{"formula": "the gas-phase protolysis Pt(MeCp)(CH3)3 + CH3OH → Pt(CH3O)(MeCp)(CH3)2 + CH4", "xc": "PW6B95-D3(BJ)//ωB97X-D3(BJ)", "remark": "the same calculation in ωB97M-V missed its lab check on transition metals' reaction enthalpies", "reaction enthalpy at 298 K [kJ/mol]": 17.2}
{"formula": "amorphous indium gallium zinc oxide (In:Ga:Zn = 2:1:2 in atomic ratio) with interstitial hydrogen", "case": "161-atom sample no. 1", "xc": "HSE06 hybrid DFT", "remark": "a learned potential made the glass; the activation energy is too high, to judge by measurements", "long-range migration barrier from the deepest site (charge +1) [eV]": 1.24}